Calculated properties

Task: estimate the HSE06 result for the Se_Si defect in Si (silicon) (q = +1, S = 1/2, approximately Td symmetry).
Answer: total spin population on the Se atoms 0.03 electrons and total spin population on the Si atoms 0.97 electrons